Simulation summary

Formula; Symmetry; Functional; Remark; E_form [eV per atom]; measured
ReSeTe; P-3m1; rVV10; -; 0.15; -
Pb2Zn3SeTe4; Imm2; DFT (LDA); -; -0.26; -
orthorhombic Pb3SnTi2O9; Pmm2; DFT-PBE; -; -2.02; -
GaBN2; P3m1; PET-OMAD-S (machine-learned potential); -; -0.58; -
TiW2N3; I4/mmm; DFT-PBEsol; -; -0.64; -
TaMnRuAl; F-43m; SevenNet-0 (machine-learned potential); -; -0.55; -
tetragonal Li2HgSiTe4; I-42m; DFT-PBEsol; -; -0.42; -
tetragonal Sr2RuNbO6; I4/m; DFT (r2SCAN); doubtful: it includes the strain energy of another functional's geometry; -2.66; -
rhombohedral Fe3SO6; R3; DFT (LDA); doubtful: it includes the strain energy of another functional's geometry; -1.18; -
YCo3Ga2; P6/mmm; DFT-PBE; -; -0.37; -
tetragonal Cd2SiGeAs4; I-4; PET-OMat-S (machine-learned potential); -; -0.09; -
AgBiSCl2; Cmcm; rev-vdW-DF2; -; -0.75; -
trigonal Mg2SnO3; P-3m1; DFT-PBEsol; -; -2.08; -
Cr2SSe; P4mm; PET-OMat-S (machine-learned potential); doubtful: it includes the strain energy of another functional's geometry; -0.39; -
orthorhombic Hf2GeSiO8; Cmmm; DFT-PBEsol; -; -2.86; -
tetragonal Hf2SeSH4; P4/mmm; rev-vdW-DF2; -; -0.34; -
rhombohedral AlPbTe; R-3m; SevenNet-l3i5 (machine-learned potential); doubtful: it includes the strain energy of another functional's geometry; -0.08; -
tetragonal Te3MoO12; P4/mmm; TPSS; doubtful: it includes the strain energy of another functional's geometry; -0.97; -
tetragonal TiNbRu2; P4/mmm; DFT-PBE; -; -0.47; -
monoclinic CuSbCl4; C2/m; PET-OMat-S+D3(BJ) (machine-learned potential); -; -0.85; -
CdInAlO4; R3m; DFT (LDA); -; -2.11; -
cubic KAs2; Fd-3m; optB88-vdW; doubtful; -0.28; KAs2 (phase not stated): formation enthalpy = -127.2 kJ/mol (298 K)
orthorhombic B2NSb; Amm2; DFT (LDA); doubtful: it includes the strain energy of another functional's geometry; 0.48; -
Ba2ZrTiO6; P4mm; DFT-PBE; -; -3.20; -